Computed values

Rh2CoSn (space group I4/mmm); r2SCAN; mean Bader effective charge QB of Rh: -0.62 e; mean Bader effective charge QB of Co: 0.44 e; mean Bader effective charge QB of Sn: 0.79 e
Zr2Cu2In (space group P4_2/mnm); r2SCAN; mean Bader effective charge QB of Zr: 1.36 e; mean Bader effective charge QB of Cu: -1.09 e; mean Bader effective charge QB of In: -0.54 e
CdPaI2F6 (space group Cmmm); r2SCAN+rVV10; mean Bader effective charge QB of Cd: 1.23 e; mean Bader effective charge QB of Pa: 3.28 e; mean Bader effective charge QB of I: -0.14 e; mean Bader effective charge QB of F: -0.70 e
YCuZnGe2 (space group I-4m2); r2SCAN; mean Bader effective charge QB of Y: 1.67 e; mean Bader effective charge QB of Cu: -0.15 e; mean Bader effective charge QB of Zn: 0.16 e; mean Bader effective charge QB of Ge: -0.84 e
CaRhGaGe2 (space group I-4m2); r2SCAN; mean Bader effective charge QB of Ca: 1.39 e; mean Bader effective charge QB of Rh: -0.73 e; mean Bader effective charge QB of Ga: 0.33 e; mean Bader effective charge QB of Ge: -0.49 e
Pd8InP2 (space group C2/m); r2SCAN; mean Bader effective charge QB of Pd: -0.11 e; mean Bader effective charge QB of In: 0.77 e; mean Bader effective charge QB of P: 0.07 e
BaLa2Te4 (space group Cmcm); r2SCAN+rVV10; mean Bader effective charge QB of Ba: 1.44 e; mean Bader effective charge QB of La: 1.75 e; mean Bader effective charge QB of Te: -1.23 e
CaHfPd6 (space group P4/mmm); r2SCAN; mean Bader effective charge QB of Ca: 1.32 e; mean Bader effective charge QB of Hf: 1.86 e; mean Bader effective charge QB of Pd: -0.53 e
SrAuSn (space group Pnma); r2SCAN; mean Bader effective charge QB of Sr: 1.40 e; mean Bader effective charge QB of Au: -1.13 e; mean Bader effective charge QB of Sn: -0.27 e
Cs6Cl5F (space group C2/m); r2SCAN+rVV10; mean Bader effective charge QB of Cs: 0.86 e; mean Bader effective charge QB of Cl: -0.85 e; mean Bader effective charge QB of F: -0.89 e
PrNi3In6 (space group Pmmn); r2SCAN; mean Bader effective charge QB of Pr: 1.40 e; mean Bader effective charge QB of Ni: -0.52 e; mean Bader effective charge QB of In: 0.03 e
lisiguangite (BiCuPtS3); r2SCAN; mean Bader effective charge QB of Bi: 1.24 e; mean Bader effective charge QB of Cu: 0.55 e; mean Bader effective charge QB of Pt: 0.15 e; mean Bader effective charge QB of S: -0.65 e
RbTlWCl6 (space group P-31c); r2SCAN+U+rVV10; mean Bader effective charge QB of Rb: 0.88 e; mean Bader effective charge QB of Tl: 0.79 e; mean Bader effective charge QB of W: 2.15 e; mean Bader effective charge QB of Cl: -0.64 e
C12H2Cl2N8O14 (space group P21/c); r2SCAN+rVV10; mean Bader effective charge QB of C: 0.42 e; mean Bader effective charge QB of H: 0.65 e; mean Bader effective charge QB of O: -0.54 e; mean Bader effective charge QB of N: 0.18 e; mean Bader effective charge QB of Cl: -0.07 e
BaCaAl4O8 (space group P-31m); r2SCAN; mean Bader effective charge QB of Ba: 1.58 e; mean Bader effective charge QB of Ca: 1.65 e; mean Bader effective charge QB of Al: 2.56 e; mean Bader effective charge QB of O: -1.68 e
dysprosium disulfide (DyS2) (space group P4/nmm); r2SCAN; mean Bader effective charge QB of Dy: 1.95 e; mean Bader effective charge QB of S: -0.98 e
La2Ni4Al3 (space group Cmce); r2SCAN; mean Bader effective charge QB of La: 1.23 e; mean Bader effective charge QB of Ni: -1.40 e; mean Bader effective charge QB of Al: 1.05 e
BaSnF4 (space group Cmcm); r2SCAN; mean Bader effective charge QB of Ba: 1.72 e; mean Bader effective charge QB of Sn: 1.57 e; mean Bader effective charge QB of F: -0.82 e
Fr3MnF6 (space group I4/mmm); r2SCAN+U; mean Bader effective charge QB of Fr: 0.93 e; mean Bader effective charge QB of Mn: 2.04 e; mean Bader effective charge QB of F: -0.81 e
HfFeCoSi2 (space group I-4m2); r2SCAN; mean Bader effective charge QB of Hf: 1.80 e; mean Bader effective charge QB of Fe: -0.68 e; mean Bader effective charge QB of Co: -0.83 e; mean Bader effective charge QB of Si: -0.14 e
Pd15CuBi4 (space group P4/mmm); r2SCAN; mean Bader effective charge QB of Pd: -0.20 e; mean Bader effective charge QB of Cu: 0.26 e; mean Bader effective charge QB of Bi: 0.69 e
BiNiTeO6 (space group P-31c); r2SCAN+U; mean Bader effective charge QB of Bi: 2.18 e; mean Bader effective charge QB of Ni: 1.44 e; mean Bader effective charge QB of Te: 3.40 e; mean Bader effective charge QB of O: -1.17 e
CuAu3Zn8 (space group Fmmm); r2SCAN; mean Bader effective charge QB of Cu: -0.25 e; mean Bader effective charge QB of Au: -0.84 e; mean Bader effective charge QB of Zn: 0.34 e
YMg4Au2 (space group P4_2/mnm); r2SCAN; mean Bader effective charge QB of Y: 1.74 e; mean Bader effective charge QB of Mg: 1.30 e; mean Bader effective charge QB of Au: -3.47 e
RuPd4Pt5 (space group P4/mmm); r2SCAN; mean Bader effective charge QB of Ru: 0.42 e; mean Bader effective charge QB of Pd: 0.12 e; mean Bader effective charge QB of Pt: -0.18 e
BaLaBiO4 (space group Imma); r2SCAN; mean Bader effective charge QB of Ba: 1.55 e; mean Bader effective charge QB of La: 2.09 e; mean Bader effective charge QB of Bi: 1.84 e; mean Bader effective charge QB of O: -1.37 e
Na2CeVF8 (space group P2/m); r2SCAN+U; mean Bader effective charge QB of Na: 0.91 e; mean Bader effective charge QB of Ce: 2.36 e; mean Bader effective charge QB of V: 2.13 e; mean Bader effective charge QB of F: -0.79 e
indium titanate (In2TiO5) (space group Pnma); r2SCAN; mean Bader effective charge QB of In: 1.97 e; mean Bader effective charge QB of Ti: 2.34 e; mean Bader effective charge QB of O: -1.26 e
Ca8Sn2Bi (space group C2/m); r2SCAN; mean Bader effective charge QB of Ca: 1.02 e; mean Bader effective charge QB of Sn: -2.85 e; mean Bader effective charge QB of Bi: -2.44 e
Pd5AlSn (space group P4/mmm); r2SCAN; mean Bader effective charge QB of Pd: -0.56 e; mean Bader effective charge QB of Al: 1.97 e; mean Bader effective charge QB of Sn: 0.85 e
PuTe2 (space group P4/nmm); r2SCAN+rVV10; mean Bader effective charge QB of Pu: 1.54 e; mean Bader effective charge QB of Te: -0.77 e
Rb2NiBr2Cl2 (space group Cmmm); r2SCAN+U+rVV10; mean Bader effective charge QB of Rb: 0.86 e; mean Bader effective charge QB of Ni: 1.04 e; mean Bader effective charge QB of Br: -0.65 e; mean Bader effective charge QB of Cl: -0.72 e